Calculations on LiNbSO in Pmm2, No. 25 (-0.8% strain applied along the [100] axis) with PBE yield a longest S–neighbour distance in the first coordination sphere of 2.399 angstrom and a mean transverse strain ε_trans of 0.178 %. With LDA, we obtain for Ag2In2SSe3 in C2, No. 5 (-2.25% strain applied along the [100] axis) a longest S–neighbour distance in the first coordination sphere of 2.477 angstrom and a mean transverse strain ε_trans of 0.887 %. Calculations on Pt2SSeTe2 in Pm, No. 6 (ε_biax = +1% in the (001) plane) with rev-vdW-DF2 yield a longest S–neighbour distance in the first coordination sphere of 2.521 angstrom and a strain perpendicular to the (001) plane of -0.723 %. With PBEsol, we obtain for Sn5SSe2Te2 in Imm2, No. 44 (ε_biax = +3% in the (100) plane) a longest S–neighbour distance in the first coordination sphere of 3.153 angstrom and a strain perpendicular to the (100) plane of -1.804 %. Calculations on Cs2FeGaS4 in C2, No. 5 (ε_biax = +3% in the (001) plane) with LDA yield a longest S–neighbour distance in the first coordination sphere of 2.268 angstrom and a strain perpendicular to the (001) plane of -1.123 %. Calculations on FeTi2S4 in C2/m (+1% biaxial strain in the (001) plane) with PBEsol yield a longest S–neighbour distance in the first coordination sphere of 2.467 angstrom and a strain perpendicular to the (001) plane of -0.600 %. With PBE+D3(BJ), we obtain for BiTaS2Se2 in Cm, No. 8 (-1.5% strain applied along the [010] axis) a longest S–neighbour distance in the first coordination sphere of 2.812 angstrom and a mean transverse strain ε_trans of 0.382 %. With PBE, we obtain for BiInS2Te in Imm2, No. 44 (pressurized to 1 GPa) a longest S–neighbour distance in the first coordination sphere of 2.671 angstrom and a ΔV/V of -13.36 %.